First-principles data

When the KLi<sub>2</sub>F<sub>3</sub>(1 0 0) surface (space group I4/mmm) (film thickness 7.5 Å) is calculated with hybrid DFT (HSE06), the calculated band gap is 7.78 eV. When the TlHfSe<sub>2</sub>Cl(0 1 0) surface (space group P2<sub>1</sub>/m) (film thickness 11.3 Å) is calculated with hybrid DFT (HSE06), the calculated band gap is 2.37 eV. When the thallous triiodide(0 1 0) surface (space group Pnma) (film thickness 12.4 Å) is calculated with DFT (r2SCAN), the VBM depth below vacuum is 6.27 eV. We ran HISS on Hf at the Nb position in NbCu<sub>2</sub> (space group P6/mmm) (site fraction 1/12) (remark: doubtful) and found that its average DOS within approximately ±0.4 eV of the Fermi level is 0.232 states/eV per atom. We ran DFT (r2SCAN) on Ti at the Co position in D019 WCo<sub>3</sub> (site fraction 1/18) (remark: doubtful: it includes the strain energy of another functional's geometry) and found that its substitution energy is 0.44 eV. When the CoPt<sub>2</sub>Ni<sub>2</sub>(11-20) surface (space group R3m) (film thickness 5.3 Å) is calculated with DFT (r2SCAN), the total magnetic moment per atom is 0.90 μB per atom. When the (11-20) surface of In5N2PAs2 (space group R3m) (3.9 Å film) is calculated with hybrid DFT (HSE06), the calculated min. direct gap is 2.260 eV. We ran DFT (r2SCAN) on H at the O position in pyrite-type iridium(IV) oxide (6.25% H substitution) and found that its average DOS within approximately ±0.4 eV of the Fermi level is 0.562 states/eV per atom. We ran DFT-PBEsol on the ordered Ga<sub>0.5</sub>Al<sub>1.5</sub>NP(11-20) surface (space group P3m1) (film thickness 8.7 Å) and found that its surface energy σ is 0.48 J m-2. We ran hybrid DFT (HSE06) on the ordered Bi<sub>2</sub>S<sub>2.5</sub>Se<sub>0.5</sub>(0 1 0) surface (space group C2/m) (film thickness 6.1 Å) and found that its electron affinity χ is 4.40 eV. When ordered Sn<sub>0.5</sub>Si<sub>0.5</sub>N (space group Ima2) is calculated with DFT-PBEsol, the ⟨ε<sub>∞</sub>⟩ is 10.14 and the directionally averaged long-wavelength refractive index is 3.184. When the TiSnS<sub>4</sub>(0 0 1) surface (space group P2<sub>1</sub>/c) (film thickness 6.1 Å) is calculated with DFT-PBEsol (remark: doubtful: the cells may differ in a second way, such as a distortion that only some of them made, so their differences needn't come from the stated change), the electron affinity χ is 4.45 eV.